[HSE06 at r²SCAN's lattice] cubic InP (F4̄3m), Hᵢ-Be(In) associate, charge 0, C3v symmetry, local vibrational mode: the 2nd highest of 7 found about its light atoms, 2-fold degenerate (remark: further local modes may be missing): harmonic vibrational frequency (64-site supercell, single k-point) = 565 1/cm
[RPBE at r²SCAN's lattice] corundum (Al₂O₃), V(O)-C(O) associate, charge 0, C1 symmetry, local vibrational mode: the highest of 2 (remark: its lab check passed, but had no case like this): harmonic frequency = 1057 1/cm